Computed values

According to B3LYP-D4/C-PCM with 12 explicit outer waters, [NiF2(H2O)4] (solvent: water) (octahedral, triplet) has a mean bond length from Ni to F of 2.038 Å, a mean bond length from Ni to water of 2.107 Å, a number of hydrogen bonds donated to the outer waters of 8 and a number of hydrogen bonds accepted from the outer waters of 7.